DFT results

| crystal | case | functional | Bader charge of the Be atom (defect charge 0) [e] |
|---|---|---|---|
| zincblende CdS | Cd-site Be | r2SCAN | 1.68 |